Simulation summary

A two-dimensional crystal of AuCuO4Br2 was studied in r2SCAN meta-GGA, where its calculated band gap E_g equals 0.87 eV.
Within GW (G0W0 from PBE), Zn3S2Se (P3m1, no. 156) is found to have a calculated band gap E_g of 2.42 eV.
Within DFT (PBE), Cd2HgZn3Te6 (P3m1, no. 156) is found to have a calculated band gap E_g of 0.42 eV.
Within HSE06 hybrid DFT, Mg4Se3Te (P3m1, no. 156) is found to have a calculated band gap E_g of 2.58 eV.